Calculated properties

r2SCAN+rVV10//rev-vdW-DF2 run on elementary step CF₂* + * → CF* + F* on Co(0001) (remark: not checked against measurements) finished: reaction energy (each species adsorbed separately) = -1.38 eV
rev-vdW-DF2 run on the reaction SiH2Cl* → SiH2* + Cl* on Co/Si-terminated CoSi2(110) (remark: not checked against measurements) finished: reaction energy (each species adsorbed separately) = 0.01 eV
optB88-vdW//rev-vdW-DF2 run on the reaction Co(tmeda)Cl2* → Co(CH3N(CH2)CH2CH2N(CH3)CH3)Cl2* + H* on Al/Co-terminated CoAl(110), tmeda: tetramethylethylenediamine (remark: this method puts whole depositions too far uphill) finished: reaction energy (each species adsorbed separately) = -0.41 eV
RPBE//rev-vdW-DF2 run on the reaction SiHF3* → SiHF2* + F* on Ru(0001) (remark: not checked against measurements) finished: reaction energy (each species adsorbed separately) = -0.26 eV
rev-vdW-DF2 run on scission of surface-bound CCHCHCCHCC into surface-bound CHCCHCC and CHC on Mo(110) (remark: not checked against measurements) finished: reaction energy (each species adsorbed separately) = -0.62 eV
RPBE//rev-vdW-DF2 run on reaction C2H6* → C2H5* + H* on Si-terminated ZrSi2(021) (axes c < a < b) (remark: not checked against measurements) finished: reaction energy (each species adsorbed separately) = -0.38 eV
ωB97M-V//r2SCAN+rVV10 run on methylated a-SiO₂ slab modeling SiOCH, bearing 2.8 Si-CH₃ groups and 1.4 OH groups per nm², reaction HCOOH → CH2O2(CH3)* (in which the surface's Si-C bond parts, with what it took from the surface in brackets), slab cell with a surface area of 1.45 nm² (remark: not checked against measurements; one patch of a glass that a learned potential made; the slab may have a lower form) finished: reaction energy (from the separated reactants to the adsorbed products) = -1.19 eV
r2SCAN+rVV10//rev-vdW-DF2 run on dissociation of HN(CH₃)₂* into N(CH₃)₂* and H* on the Si-terminated TiSi(210) surface (lattice parameters b < c < a) (remark: not checked against measurements) finished: reaction energy (each species adsorbed separately) = 0.38 eV
RPBE//rev-vdW-DF2 run on splitting of surface-bound Ir(CO) into one iridium adatom and adsorbed CO on the silicon-terminated (011) face of IrSi (unit-cell edges b < a < c) (remark: this method puts whole depositions too far uphill) finished: reaction energy (each species adsorbed separately) = 1.11 eV
rev-vdW-DF2 run on the reaction CHCHC* → CCHC* + H* on Al-terminated Al3Ti(110) (remark: not checked against measurements) finished: reaction energy (each species adsorbed separately) = 0.21 eV
rev-vdW-DF2 run on reaction CHCHCHCHCHO* + O* → CHCHCHCHCO* + OH* on the Rh(111) surface (remark: not checked against measurements) finished: reaction energy (each species adsorbed separately) = -0.15 eV
r2SCAN+rVV10//rev-vdW-DF2 run on HCN* → CN* + H* on the N-terminated ε-TaN(101̄1) surface (remark: not checked against measurements) finished: reaction energy (each species adsorbed separately) = 0.03 eV
r2SCAN+rVV10 run on uncovered TiN(100) surface, reaction SiMe3(NMe2) → SiMe3* + NMe2* (dissociative adsorption), lateral cell area of 1.16 nm² (remark: not checked against measurements) finished: reaction energy (from the separated reactants to the product) = -0.57 eV, reaction energy (from the separated reactants to the product, at the best site found) = -0.93 eV
ωB97M-V//r2SCAN+rVV10 run on H-covered 4H-SiC(0001̄) surface with steps one bilayer high, reaction H* + H* → H2(g) (recombinative desorption) at two neighbouring atoms of a step's edge (Si-H and Si-H), lateral cell area of 2.62 nm² (remark: not checked against measurements; a structure isn't fully relaxed; its electronic state is in doubt) finished: reaction energy (to the separated products) = 3.63 eV, desorption energy of the gaseous product = 0.04 eV
rev-vdW-DF2//r2SCAN+rVV10 run on otherwise bare Si₀.₅Ge₀.₅(001)-2×1 surface, biaxially strained by −2.0% to match the in-plane lattice of Si, reaction SiH3* → SiH2* + H* (decomposition of an adsorbed fragment; the group's H moves to a surface Si atom that is three or more bonds from its site, and its Si atom bonds to a surface Ge atom that is two bonds from its site) at the two atoms of one dimer (Si-SiH3 and Si-H), lateral cell area of 2.36 nm² (remark: not checked against measurements; a state with two lone dangling bonds may have a lower, spin-polarized form; one random arrangement of the alloy; the reference surface relaxed to a lower form) finished: reaction energy = 0.19 eV
r2SCAN+rVV10//rev-vdW-DF2 run on NH₃* + F* -> NH₂* + HF* on Ni/Si-terminated NiSi (111) (remark: not checked against measurements) finished: reaction energy (each species adsorbed separately) = 1.88 eV
RPBE//rev-vdW-DF2 run on scission of chemisorbed Ir(C₂H₄) into adsorbed Ir and adsorbed C₂H₄ on Al/Ir-terminated IrAl(110) (remark: this method puts whole depositions too far uphill) finished: reaction energy (each species adsorbed separately) = 0.73 eV
r2SCAN on r2SCAN+rVV10 geometries run on phosphosilicate glass with one P to eight Si (modelled as Si32P4O74), reaction P-O + NH3 → P-NH2 + H-O of one molecule with one P-O bond, at one 1.58 Å bond picked for a low transition state, with the attacked P bonded to 4 O, and the leaving O to 2 P at an angle of 132° to the bond (remark: the same calculation in r2SCAN+rVV10 missed its lab check on reaction energies; the glass is a bond-switching model) finished: reaction energy (from the free gas and the empty glass, negative if favourable) = 0.07 eV
r2SCAN+rVV10 run on a-Si₃N₄ surface bearing 4.3 NH₂ groups and 4.3 NH groups per nm², reaction Ge2H6 → Ge2H5* + H* (with the H going to the surface's N, opening one of the surface's Si-N bonds), slab cell with a surface area of 1.16 nm² (remark: not checked against measurements; its edge-sharing tetrahedra may be unusually reactive; one patch of a glass that a learned potential made; the slab has a lower form) finished: reaction energy (from the separated reactants to the adsorbed products) = -0.07 eV
r2SCAN+rVV10//rev-vdW-DF2 run on reaction 2 NH* → NH2* + N* on Mo/N-terminated β-Mo2N(001) (remark: not checked against measurements) finished: reaction energy (each species adsorbed separately) = 0.10 eV
HSE06-D3(BJ)//r2SCAN+rVV10 run on hydroxylated anatase TiO2(001), with 4.7 terminal OH per nm², reaction O-TiCl3* + H2O → O-TiCl2(OH)* + HCl (co-reactant's ligand exchange; following O-H* + TiCl4 → O-TiCl3* + HCl; the grafted Ti is bonded to one O and one OH of the surface), 1.28 nm² cell (remark: not checked against measurements; other bonds change too) finished: reaction energy (from the separated reactants to the separated products) = -0.07 eV
rev-vdW-DF2 run on the reaction CH2CH* → CH2* + CH* on Si/Ti-terminated C54-TiSi2(131) (axes a < b < c) (remark: not checked against measurements) finished: reaction energy (each species adsorbed separately) = -0.07 eV
ωB97M-V//r2SCAN+rVV10 run on hydroxylated α-Al₂O₃ substrate, (0001) face, bridging OH site density 15.3 nm⁻², reaction O-H* + O-AlEt2* → (O)2AlEt* + C2H6 (later ligand exchange; following O-H* + AlEt3 → O-AlEt2* + C2H6; the grafted Al is bonded to one O and one OH of the surface), lateral cell area of 1.37 nm² (remark: not checked against measurements) finished: reaction energy (to the separated products) = -1.00 eV, reaction energy (to the adsorbed products, before desorption) = -1.30 eV, desorption energy of the gaseous product = 0.30 eV
rev-vdW-DF2//r2SCAN+rVV10 run on W(110) with 0.9×10¹⁴ cm⁻² Cl adsorbed on the terrace, etch step *WOCl2 + *Cl → WOCl3(g) (the W is an adatom, and takes Cl from the terrace), A = 1.13 nm² per surface cell (remark: not checked against measurements; the open-shell product is less sure) finished: reaction energy (to the separated products) = 5.47 eV, desorption energy of the gaseous product = 4.52 eV, desorption energy of the gaseous product (from its lowest adsorbed form found) = 4.81 eV
r2SCAN+rVV10//rev-vdW-DF2 run on SiH₂F* → SiH₂* + F* on the Si-terminated NiSi₂(111) surface (remark: not checked against measurements) finished: reaction energy (each species adsorbed separately) = -0.16 eV
rev-vdW-DF2//r2SCAN+rVV10 run on hydroxylated monoclinic HfO₂(1̄11) with 2.3 terminal and 2.3 bridging OH/nm², reaction O-H* + O-Hf(OMe)3* → (O)2Hf(OMe)2* + MeOH (later ligand exchange; following O-H* + Hf(OMe)4 → O-Hf(OMe)3* + MeOH; the grafted Hf is bonded to two O of the surface), lateral cell area of 1.31 nm² (remark: not checked against measurements) finished: reaction energy (to the separated products) = 3.27 eV, reaction energy (to the separated products, at the best site found) = 2.00 eV, reaction energy (to the adsorbed products, before desorption) = 1.76 eV, desorption energy of the gaseous product = 1.51 eV
rev-vdW-DF2//r2SCAN+rVV10 run on clean Pt(111), reaction Hf(NMe2)4 → C8H23HfN4* + H* (by C-H scission; Hf(NMe2)4 = tetrakis(dimethylamido)hafnium) at a full inhibitor layer of butanethiol (bound by BuSH → C4H9S* + ½ H2; 5.4 per nm²), less one molecule per cell,, slab cell with a surface area of 1.67 nm² (remark: not checked against measurements; a product has no bond to the surface, and might desorb) finished: reaction energy (from the separated reactants to the adsorbed products) = 0.65 eV
r2SCAN+rVV10 run on NiAl(110) at a terrace Br density of 1.1 per nm², etch step *NiBr + *Br → NiBr2(g) (the Ni is an adatom, and takes Br from the terrace), A = 0.92 nm² per surface cell (remark: not checked against measurements) finished: reaction energy (to the adsorbed products, before desorption) = 0.10 eV, reaction energy (to the adsorbed product in its lowest form found) = -0.16 eV
r2SCAN+rVV10//rev-vdW-DF2 run on elementary step CH₃CH₂OH* + * → CH₃CH₂O* + H* on Ni(111) (remark: not checked against measurements) finished: reaction energy (each species adsorbed separately) = -0.87 eV
r2SCAN+rVV10//rev-vdW-DF2 run on AlCl₃F* -> AlCl₃* + F* on γ-TiAl(110) with Al termination (remark: this method puts whole depositions too far uphill; the slab's lower magnetic state isn't used) finished: reaction energy (each species adsorbed separately) = 0.11 eV
rev-vdW-DF2//r2SCAN+rVV10 run on otherwise Cl-covered Si(001)-2×1, reaction Al(CH3)3(g) → Al(CH3)2* + CH3* (dissociative adsorption) at the two atoms of one dimer (bare Si and bare Si), 2.36 nm² cell (remark: not checked against measurements) finished: reaction energy (from the separated reactants to the product) = -2.75 eV
r2SCAN+rVV10//rev-vdW-DF2 run on the reaction cyclo[CH(SiCl)CHCHCHCH]* → cyclo[CH(Si)CHCHCHCH]* + Cl* on Si-terminated NbSi2(10-12) (remark: not checked against measurements) finished: reaction energy (each species adsorbed separately) = -0.72 eV